DFT results

Q: What does r²SCAN give for monoclinic CuRhTi [C2/c, #15]?
A: The EFG V_zz (Ti) is 1.98 ×10²¹ V/m², the asymmetry parameter of the electric field gradient at Ti is 0.49, the absolute value of the nuclear quadrupole coupling constant of titanium is 11.8 MHz, the highest zero-field quadrupole resonance frequency of the Ti nuclei is 2.47 MHz, the EFG V_zz (Rh) is 9.90 ×10²¹ V/m² and the asymmetry parameter of the electric field gradient at Rh is 0.83.

Task: estimate the r²SCAN result for kuksite (Pb₃Zn₃TeO₁₄P₂).
Answer: EFG V_zz (Pb) -31.0 ×10²¹ V/m², asymmetry parameter of the electric field gradient at Pb 0.45, EFG V_zz (Zn) -5.39 ×10²¹ V/m², asymmetry parameter of the electric field gradient at Zn 0.61, absolute value of the nuclear quadrupole coupling constant of zinc 15.9 MHz and highest zero-field quadrupole resonance frequency of the Zn nuclei 4.49 MHz

Q: What does r²SCAN+rVV10 give for Cu2AlCl6 [Ibam]?
A: The copper site moment is 0.36 Bohr magnetons.

Q: What does r²SCAN give for tetragonal Pd₂NiY₃ [P4/mmm, #123]?
A: The L* value is 74, the colour parameter a* is 4, the yellowness (b*) is 11 and the chroma C* is 12.